Computed values

Q: What does GGA-PBEsol give for Heusler MnCo2Sn (+1% uniaxial deformation along [110])?
A: The orbital part of the moment on the most strongly magnetic element is 0.019 μB, the strain energy is 0.859 meV per atom and the uniaxial tensile stress (negative in compression) is 2.270 GPa.

Task: estimate the r²SCAN result for CrAl3 (space group I4/mmm, No. 139) (+2% uniaxial deformation along [001]) (remark: not the ground state; doubtful).
Answer: orbital part of the moment on the most strongly magnetic element -0.004 μB, strain energy 3.467 meV per atom and uniaxial tensile stress (negative in compression) 3.725 GPa